{"formula": "gas-phase dissociative electron attachment e⁻ + Si(OH)(OtBu)2 → Si(OH)(OtBu) + OtBu⁻", "xc": "PBE0-D3(BJ)//ωB97X-D3(BJ)", "remark": "not checked against measurements", "thermochemical threshold energy at 0 K [eV]": 1.28}